Calculated properties

formula & symmetry & method & ΔHf [eV atom⁻¹] \\
\hline
NiIr2Ge3 (nickel iridium germanide) & #167 & r²SCAN & -0.3 \\